First-principles data

Task: estimate the DFT-PBEsol result for Pca2_1 ZrO<sub>2</sub>:Al with 6.25% Al on the cation sublattice and 1.56% compensating plus 1.56% uncompensated V_O on the O sublattice (stress-free, one quasi-random Zr30Al2O62 cell, uniform polarization reversal with the polar and spacer layers swapping roles) (remark: the same calculation in r2SCAN+rVV10 missed its lab check; real films switch at far lower fields).
Answer: intrinsic coercive field from the maximum slope of the switching path, forward 6.6 MV/cm and ideal coercive field from the steepest point of the switching energy profile, backward 2.4 MV/cm